First-principles data

| Compound | Symmetry | System | Theory | Result |
|---|---|---|---|---|
| alpha-PbO2-type SnO2 | Pbcn | +2.4% uniaxial strain along [001] | DFT-HSE06 | maximum first-shell bond length around tin 2.097 Å; mean lateral strain ε_lat -0.744 % |
| TiSnPtTe6 | Cm | -3.6% biaxial strain in the (010) plane | r2SCAN+rVV10 | maximum first-shell bond length around tin 2.914 Å; lattice strain Δd/d0 of the (010) planes 1.809 % |